According to the Boltzmann equation for a metal (r2SCAN, scaled by Ziman's formula, with PBEsol's spin-orbit correction), HfN2Sc (space group I4_1/amd) (spin-orbit: if heavy) has an electron-phonon resistivity at 77 K in the Ziman approximation of 0.79 μΩ-cm.

At the the Boltzmann equation for a metal (r2SCAN, scaled by Ziman's formula, with PBEsol's spin-orbit correction) level, ReTcB4 (space group Pmma) shows an electron-phonon resistivity at 77 K in the Ziman approximation of 0.45 μΩ-cm.

At the the Boltzmann equation for a metal (r2SCAN, scaled by Ziman's formula, with PBEsol's spin-orbit correction) level, HfZrRu2 (space group Fm-3m) (spin-orbit: if heavy) shows an electron-phonon resistivity at 77 K in the Ziman approximation of 0.84 μΩ-cm.